First-principles data

clean TiN(100) surface, reaction Mo(cht)(CO)3 → C10H7MoO3* + H* (by C-H scission, on the surface's metal atoms; Mo(cht)(CO)3 = tricarbonyl(cycloheptatriene)molybdenum) at a full inhibitor layer of trimethoxy(propyl)silane (bound by Si(nPr)(OMe)3 → SiC5H13O2* + CH3O*; 1.7 per nm²), in-plane cell area 1.78 nm²; optB88-vdW//r2SCAN+rVV10 (remark: not checked against measurements); reaction energy with the products still adsorbed, referenced to the separated reactants 0.63 eV
clean (110) surface of tungsten, tris(cyclopentadienyl)lanthanum adsorbed on a full inhibitor layer of (dimethylamino)trimethylsilane (bound by SiMe3(NMe2) → SiC5H14N* + ½ H2; 2.0 per nm²), less one molecule per cell,, 1.48 nm² slab cell, gas phase at 10 Pa; transition-state theory on rev-vdW-DF2//r2SCAN+rVV10 (remark: not checked against measurements; with estimated vibrations); base-10 logarithm of the equilibrium fractional coverage of the intact adsorbate at 250 °C, without reactions 0.0